First-principles data

## InAgZr2 [P4/mmm, no. 123]
WC results
volume per atom: 20.2 Å3/atom

## ordered Mg0.4Cd0.6O [I4/mmm, no. 139]
PBEsol results
remark: without LO-TO splitting
highest optical phonon frequency at Γ: 572 cm-1

## Cu2CdSnSSe3 [Cm], +3% uniaxial strain along [010]
MACE-MPA-0 (machine-learned potential) results
lowest zone-center optical phonon frequency (negative if imaginary): 51.72 cm-1

## VTaSi2 [P2/m, no. 10]
LDA results
density of states within about 0.2 eV of the Fermi energy: 0.630 states/eV per atom
average electron speed at the Fermi level: 4.919 10⁵ m/s